DFT-LDA predicts that CuGa3As2Te2 (#115) has an enthalpy of formation of -0.26 eV per atom.